DFT results

1. low-density a-InGaZnO4 (ρ = 4.75 g/cm³), O atom (bonded to 2 In and 1 Ga; 3.37 Å from the defect) at interstitial H (charge +1; as a hydroxyl; nearest metals Ga at 2.5 Å, In at 2.8 Å, In at 2.9 Å, In at 3.0 Å and In at 3.0 Å): r2SCAN (remark: such values missed their lab check; a learned potential made the glass; includes a lasting rearrangement of the glass) ¹⁷O quadrupole coupling constant (C_Q) -4.06 MHz, electric-field-gradient (EFG) asymmetry η 0.65
2. a-In–Ga–Zn–O with cation ratio In:Ga:Zn = 1:3:2, O atom (bonded to 2 Ga and 1 Zn; 2.43 Å from the defect) at an O vacancy (charge +2; the missing O was bonded to 2 In, 1 Ga and 1 Zn; nearest metals Ga at 2.1 Å, In at 2.3 Å, Zn at 2.5 Å, In at 2.7 Å and Ga at 3.6 Å): r2SCAN (remark: such values missed their lab check; a learned potential made the glass; includes a lasting rearrangement of the glass) ¹⁷O quadrupole coupling constant (C_Q) 4.96 MHz, electric-field-gradient (EFG) asymmetry η 0.62
3. a-In–Ga–Zn–O with cation ratio In:Ga:Zn = 3:1:2, O atom (bonded to 2 In and 1 Ga; 3.60 Å from the defect) at interstitial H (charge +1; as a hydroxyl; nearest metals Zn at 2.5 Å, In at 2.5 Å, Zn at 2.7 Å, In at 2.8 Å and Ga at 3.5 Å): HSE06 on r²SCAN geometries (remark: such values missed their lab check; a learned potential made the glass; includes a lasting rearrangement of the glass) ¹⁷O quadrupole coupling constant (C_Q) 5.44 MHz
4. a-In–Ga–Zn–O with cation ratio In:Ga:Zn = 1:3:6, O atom (bonded to 1 In, 1 Ga and 1 Zn; to 1 In and 2 Zn without the defect; 1.80 Å from the defect) at an O vacancy (charge +2; the missing O was bonded to 2 Ga and 1 Zn; nearest metals Ga at 1.8 Å, Zn at 2.0 Å, Ga at 2.7 Å, Zn at 3.0 Å and Zn at 3.5 Å): LAK on r²SCAN geometries (remark: such values missed their lab check; a learned potential made the glass; includes a lasting rearrangement of the glass) ¹⁷O quadrupole coupling constant (C_Q) 5.39 MHz
5. amorphous In-Ga-Zn oxide (In:Ga:Zn = 3:1:1), O atom (bonded to 1 In and 3 Zn; to 1 In and 2 Zn without the defect; 2.68 Å from the defect) at interstitial H (charge +1; as a hydroxyl; nearest metals Zn at 2.5 Å, In at 2.7 Å, Zn at 2.7 Å, In at 2.8 Å and Zn at 2.8 Å): HSE06 on r²SCAN geometries (remark: such values missed their lab check; a learned potential made the glass) ¹⁷O quadrupole coupling constant (C_Q) 4.94 MHz
6. a-In–Ga–Zn–O with cation ratio In:Ga:Zn = 4:2:3, O atom (bonded to 3 In and 1 Ga; 4.00 Å from the defect) at an O vacancy holding two H (charge +2; as one H on metal and a hydroxyl; the missing O was bonded to 3 In and 1 Zn; nearest metals In at 2.0 Å, Zn at 2.1 Å, In at 2.3 Å, In at 2.7 Å and Ga at 3.1 Å): r2SCAN (remark: such values missed their lab check; a learned potential made the glass; the sign means little, as η is near 1) ¹⁷O quadrupole coupling constant (C_Q) 2.33 MHz, electric-field-gradient (EFG) asymmetry η 0.92
7. amorphous indium gallium oxide with an atomic In:Ga ratio of 3:1, O atom (bonded to 2 In and 1 Ga at 1.86 to 2.14 Å), no defects, quench #2: r2SCAN (remark: such values missed their lab check; a learned potential made the glass) ¹⁷O quadrupole coupling constant (C_Q) 4.57 MHz, electric-field-gradient (EFG) asymmetry η 0.26
8. amorphous In-Ga-Zn oxide (In:Ga:Zn = 2:2:1), O atom (bonded to 3 In and 1 Ga at 1.94 to 2.43 Å), defect-free, quenched sample 1: HSE06 on r²SCAN geometries (remark: such values missed their lab check; a learned potential made the glass) ¹⁷O quadrupole coupling constant (C_Q) 3.53 MHz